{"compound": "1T-HfS₂", "system": "point defect Si_Hf", "method": "r2SCAN+rVV10 with HSE06 band edges", "remark": "a charge may not be stable; such peaks were too low in GaN", "PL peak position for radiative hole capture by the -1 charge state [eV]": 1.30}
{"compound": "4H-SiC", "space_group": "P6₃mc", "system": "point defect Ir_Si, site 2b, first coordination shell 4 × C, average site–C distance 1.89 Å", "method": "r2SCAN with HSE06 band edges", "remark": "such peaks were too low in GaN", "PL peak position for radiative hole capture by the 0 charge state [eV]": 1.64}
{"compound": "zirconium oxide (ZrO₂)", "space_group": "P4₂/nmc", "system": "point defect Ga_Zr", "method": "r2SCAN with HSE06 band edges", "remark": "such peaks were too low in GaN; this method missed its lab check on levels", "vertical emission energy for radiative electron capture by the 0 state [eV]": 3.39}
{"compound": "zinc-blende AlAs", "space_group": "F-43m", "system": "Ru on Al's site", "method": "r2SCAN with HSE06 band edges", "remark": "such peaks were too low in GaN", "vertical emission energy for radiative electron capture by the +1 state [eV]": 0.84}